DFT results

SrB2PtO6 (R-3), +3% biaxial strain in the (11-20) plane, other dimensions held
functional: hybrid DFT (HSE06)
calculated E<sub>g</sub>: 3.82 eV

NiY<sub>2</sub>Ge (Amm2, No. 38)
functional: hybrid DFT (HSE06)
electronic DOS in a window of about ±0.2 eV centered on the Fermi energy: 0.397 states/eV per atom
⟨v<sub>F</sub>⟩: 3.791 10⁵ m/s

YGeS (P4/nmm, No. 129)
functional: DFT (PBEsol)
electron-phonon resistivity at 300 K: 23.7 μΩ·cm

ordered Sn<sub>0.2</sub>Ge<sub>0.8</sub> (Imma, No. 74), -1.2% biaxial strain in the (100) plane
functional: DFT (r2SCAN)
electronic DOS in a window of about ±0.2 eV centered on the Fermi energy: 0.022 states/eV per atom
strain-induced change in total energy: 3.093 meV atom⁻¹
average in-plane normal stress (+ tensile, − compressive): -1.699 GPa